Calculated properties

MnNiSn (space group F-43m) by optB86b-vdW -> electronic density of states near the Fermi level (within about 0.2 eV) 0.638 states/eV per atom, ⟨vF⟩ 4.566 10⁵ m/s, DOS spin polarization near EF -4.61 %, largest on-site spin moment 3.357 μ_B
Sc3O (space group P6322, hexagonal) by DFT-r2SCAN -> formation enthalpy -1.58 eV per atom
In2PBi (space group I-42d), Sn substituting for Bi, 1 in 8 by r2SCAN+D3(BJ)-ATM (remark: doubtful) -> total spin moment ms of the cell 0.000 μ_B, largest on-site spin moment 0.000 μ_B
CSi4 (space group Imm2, orthorhombic) by DFT-r2SCAN -> average volume per atom 15.6 Å^3/atom